{"compound": "(105)-oriented Zr8C5O4 surface", "space_group": "Immm, orthorhombic", "method": "r2SCAN meta-GGA", "surface energy [J/m²]": 1.75}
{"compound": "(110)-oriented BaSr3HfSnO7S surface", "space_group": "C2/m, monoclinic", "method": "r2SCAN meta-GGA", "surface energy [J/m²]": 1.04}
{"compound": "(102)-oriented gamma-TiCu surface", "space_group": "P4/nmm, tetragonal", "method": "r2SCAN meta-GGA", "surface energy [J/m²]": 2.15}
{"compound": "LaNi2Al3", "space_group": "Cmcm", "system": "(530) surface, no spin", "method": "r2SCAN meta-GGA", "surface energy [J/m²]": 1.63}
{"compound": "(110)-oriented Sn2NF surface", "space_group": "Pccm, orthorhombic", "method": "r2SCAN+rVV10", "remark": "perhaps lowered by a distortion", "surface energy [J/m²]": 0.42}
{"compound": "(110)-oriented Ba3SrC6 surface", "space_group": "Cm, monoclinic", "method": "r2SCAN+rVV10", "surface energy [J/m²]": 0.83}
{"compound": "Be9Zn3As4Te6", "space_group": "C222", "system": "(111) surface", "method": "r2SCAN meta-GGA", "surface energy [J/m²]": 0.47}
{"compound": "(011)-oriented Cs2MgCd2Te4 surface", "space_group": "Ibam, orthorhombic", "method": "r2SCAN+rVV10", "surface energy [J/m²]": 0.35}
{"compound": "LiVO2", "space_group": "P63/mmc", "system": "(0001) surface", "method": "r2SCAN meta-GGA", "surface energy [J/m²]": 1.40}
{"compound": "(0001)-oriented Nb10S16F3 surface", "space_group": "P3m1, trigonal", "method": "r2SCAN+rVV10", "surface energy [J/m²]": 0.20}
{"compound": "NaCo2O4", "space_group": "P21/m", "system": "(201) surface", "method": "r2SCAN+U+rVV10", "surface energy [J/m²]": 1.28}
{"compound": "(100)-oriented Pd6SiSb surface", "space_group": "Pmc21, orthorhombic", "method": "r2SCAN meta-GGA", "surface energy [J/m²]": 1.14}
{"compound": "Tl2Si2Se5", "space_group": "Cmcm", "system": "(100) surface", "method": "r2SCAN meta-GGA", "surface energy [J/m²]": 0.18}
{"compound": "(02-21)-oriented Ni2Ga2Al surface", "space_group": "P-3m1, trigonal", "system": "no spin", "method": "r2SCAN meta-GGA", "surface energy [J/m²]": 1.73}
{"compound": "(0001)-oriented Ir3Ga surface", "space_group": "P63/mmc, hexagonal", "method": "r2SCAN meta-GGA", "surface energy [J/m²]": 1.98}
{"compound": "(010)-oriented Mg22SnTe24 surface", "space_group": "Pmm2, orthorhombic", "method": "r2SCAN meta-GGA", "surface energy [J/m²]": 0.36}
{"compound": "(20-1)-oriented PbSn3O8 surface", "space_group": "P2/m, monoclinic", "method": "r2SCAN+rVV10", "surface energy [J/m²]": 1.42}
{"compound": "CuMg3AlTe5", "space_group": "P1", "system": "(101) surface", "method": "r2SCAN+rVV10", "surface energy [J/m²]": 0.57}
{"compound": "(021)-oriented Rb5CoSe4 surface", "space_group": "Cmc21, orthorhombic", "method": "r2SCAN+rVV10", "remark": "may be polar", "surface energy [J/m²]": 0.31}
{"compound": "(20-21)-oriented Au2In3 surface", "space_group": "P63/mmc, hexagonal", "method": "r2SCAN meta-GGA", "surface energy [J/m²]": 0.74}
{"compound": "(01-15)-oriented SiBCP surface", "space_group": "R3m, rhombohedral", "method": "r2SCAN+rVV10", "remark": "may be polar", "surface energy [J/m²]": 2.68}
{"compound": "Li4Ca3Si2N6", "space_group": "C2/m", "system": "(111) surface", "method": "r2SCAN+rVV10", "surface energy [J/m²]": 1.32}
{"compound": "(11-20)-oriented Ca4Fe14O25 surface", "space_group": "P321, trigonal", "method": "r2SCAN+U", "remark": "may be polar", "surface energy [J/m²]": 1.21}
{"compound": "(10-12)-oriented IrPt3Si2 surface", "space_group": "P-62m, hexagonal", "method": "r2SCAN meta-GGA", "remark": "perhaps lowered by a distortion", "surface energy [J/m²]": 1.63}